Calculated properties

We ran transition-state theory on rev-vdW-DF2//r2SCAN+rVV10 on the reaction O-AlCl2* + H2O → O-AlCl(OH)* + HCl (co-reactant's ligand exchange; following O-H* + AlCl3 → O-AlCl2* + HCl; the grafted Al is bonded to one O and one OH of the surface) on OH-terminated α-cristobalite SiO2(101), 4.9 single SiOH/nm² (1.63 nm² cell) (remark: r2SCAN+rVV10 missed its lab check on barriers; a higher saddle may lie on the way; the products lie above the transition state) and found that its log10(rate/s⁻¹) per free site from the gas at 1 Torr, 200 °C is -0.4, its log10(rate/s⁻¹) per free site from the gas at 1 Torr, 300 °C is -0.1, its log10(rate/s⁻¹) per free site from the gas at 1 Torr, 400 °C is 0.2, its lg(k/s⁻¹), adsorbed state → TS, at 100 °C is -2.5, its lg(k/s⁻¹), adsorbed state → TS, at 200 °C is 0.7 and its lg(k/s⁻¹), adsorbed state → TS, at 300 °C is 2.8. When the reaction Si3H8(g) → SiH(SiH3)2* + H* (dissociative adsorption) at two bonded surface atoms (bare Si and bare Si) on otherwise H-covered Si(110) (1.25 nm² cell) is calculated with transition-state theory on r2SCAN+rVV10 (remark: this method missed its lab check on barriers), the log10(rate/s⁻¹) per free site from the gas at 1 Torr, 400 °C is 1.9, the log10(rate/s⁻¹) per free site from the gas at 1 Torr, 600 °C is 1.6, the log10(rate/s⁻¹) per free site from the gas at 1 Torr, 800 °C is 1.5, the log10(rate/s⁻¹) per free site from the gas at 1 Torr, 1000 °C is 1.4, the lg(k/s⁻¹), adsorbed state → TS, at 400 °C is 10.0 and the lg(k/s⁻¹), adsorbed state → TS, at 600 °C is 10.6. When the ligand transfer F* + BCl3 → Cl* + BFCl2, which hands Cl to a top Hf atom (originally bonded to 5 F and 1 O) on am-HfO2 with 6.7 F per nm² of surface (1.19 nm² cell) is calculated with transition-state theory on RPBE//r2SCAN+rVV10 (remark: r2SCAN+rVV10 missed its lab check on barriers; a higher saddle may lie on the way; a lower path may exist; much of the barrier may be the way back from a partly reacted state; one patch of a glass that a learned potential made; the barrier may be largely the molecule's release from another site; the surface is metastable, as it has a lower form), the log10(rate/s⁻¹) per free site, from the gas at 1 Torr and 150 °C is -5.8, the log10(rate/s⁻¹) per free site, from the gas at 1 Torr and 250 °C is -4.4 and the log10(rate/s⁻¹) per free site, from the gas at 1 Torr and 350 °C is -3.4. When the reaction H2S(g) → SH* + H* (dissociative adsorption) at two bonded surface atoms (bare Ge and bare Ge) on otherwise H-terminated Ge(110) (1.36 nm² cell) is calculated with transition-state theory on rev-vdW-DF2//r2SCAN+rVV10 (remark: r2SCAN+rVV10 missed its lab check on barriers), the log10(rate/s⁻¹) per free site from the gas at 1 Torr, 300 °C is 2.8, the log10(rate/s⁻¹) per free site from the gas at 1 Torr, 400 °C is 2.6, the log10(rate/s⁻¹) per free site from the gas at 1 Torr, 500 °C is 2.6, the lg(k/s⁻¹), adsorbed state → TS, at 300 °C is 8.7, the lg(k/s⁻¹), adsorbed state → TS, at 400 °C is 9.3 and the lg(k/s⁻¹), adsorbed state → TS, at 500 °C is 9.7. We ran transition-state theory on ωB97M-V//r2SCAN+rVV10 on the reaction Si-H* + SiH2Cl2 → Si-SiH2Cl* + HCl (ligand exchange on a hydrogen-ended surface) on Si0.5Ge0.5(100)(2×1)-H with all dimer atoms singly H-terminated (1.22 nm² cell) (remark: not checked against measurements; one random arrangement of the alloy) and found that its log10(rate/s⁻¹) per free site from the gas at 1 Torr, 100 °C is -21.7, its log10(rate/s⁻¹) per free site from the gas at 1 Torr, 200 °C is -16.7, its log10(rate/s⁻¹) per free site from the gas at 1 Torr, 300 °C is -13.4, its log10(rate/s⁻¹) per free site from the gas at 1 Torr, 400 °C is -11.0, its lg(k/s⁻¹), adsorbed state → TS, at 100 °C is -14.8 and its lg(k/s⁻¹), adsorbed state → TS, at 200 °C is -9.0.